crystal & space group & system & theory & remark & result \\
\hline
monoclinic hafnium oxide & - & Y_Hf, total magnetization (μB): 1 for q = 0, 0 for q = -1 & HISS & the same atoms are lower as another defect; the host also self-traps holes; from an extrapolated curve; such barriers missed their lab check, and real ones can be far lower & classical h⁺ capture barrier (CCD curve crossing, q_initial = -1) 0.02 eV; hole capture barrier from Marcus theory (initial charge state -1) 0.03 eV \\
wurtzite GaN & P63mc & interstitial Ru, net spin 0 μB at charge +2 and 1 μB at charge +1 & HISS & one charge is never the lowest (negative U); from an extrapolated curve; such barriers missed their lab check, and real ones can be far lower & classical thermal barrier for electron capture from the 1D configuration-coordinate model, starting charge state +2 0.01 eV \\
β-silicon nitride & P63/m & Vac_N–Si_N pair, on N bonded to 3 Si at 1.73 Å on average and N bonded to 3 Si at 1.74 Å on average, magnetization 0 μB per cell at charge +2 and 1 μB per cell at charge +1, not the lowest-energy form at charge +2 & DD-r²SCAN & from an extrapolated curve; such barriers missed their lab check, and real ones can be far lower & classical h⁺ capture barrier (CCD curve crossing, q_initial = +1) 0.26 eV \\
diamond cubic Si & Fd-3m & interstitial Co, net spin 2 μB at charge +1 and 1 μB at charge 0 & r²SCAN & the spin is unsure; from an extrapolated curve; such barriers missed their lab check, and real ones can be far lower & classical thermal barrier for electron capture from the 1D configuration-coordinate model, starting charge state +1 0.24 eV \\
beta-silicon carbide & - & Ni_Si, total magnetization (μB): 2 for q = 0, 3 for q = -1 & HISS & from an extrapolated curve; such barriers missed their lab check, and real ones can be far lower & classical h⁺ capture barrier (CCD curve crossing, q_initial = -1) 0.64 eV \\
α-quartz SiO2 & P3221 & interstitial Au, net spin 1 μB at charge +2 and 0 μB at charge +1 & HISS & such barriers missed their lab check, and real ones can be far lower & classical h⁺ capture barrier (CCD curve crossing, q_initial = +1) 0.01 eV; hole capture barrier from Marcus theory (initial charge state +1) 0.00 eV \\
monoclinic IGZO & P2/m & H_i–Vac_Ga pair, cation-ordered structure, total magnetic moment 1 μB for q = -1 and 0 μB for q = -2 & HSE06 & one charge is never the lowest (negative U); the carrier changes its orbital on the way; such barriers missed their lab check, and real ones can be far lower & classical thermal barrier for electron capture from the 1D configuration-coordinate model, starting charge state -1 0.06 eV; Marcus activation energy for electron capture by the defect in charge state -1 0.16 eV; hole capture barrier from Marcus theory (initial charge state -2) 0.03 eV \\